{"compound": "Al3PtSr2", "space_group": "P6_3/mmc, no. 194", "method": "r2SCAN", "unscreened plasma energy of free electrons [eV]": 3.03, "least unscreened plasma energy over polarisations [eV]": 2.31, "lowest plasmon [eV]": 13.13, "sunlight absorbed by an opaque piece [%]": 47, "daylight through a 10 nm film [%]": 26, "width of hyperbolic range [eV]": 0.00}
{"compound": "AgCuPdMg3Y3", "space_group": "P-6, no. 174", "method": "r2SCAN", "unscreened plasma energy of free electrons [eV]": 3.75, "least unscreened plasma energy over polarisations [eV]": 2.95, "lowest plasmon [eV]": 11.54, "plasmonic quality −ε1/ε2 at 633 nm": 0.60, "sunlight absorbed by an opaque piece [%]": 34, "daylight through a 10 nm film [%]": 31}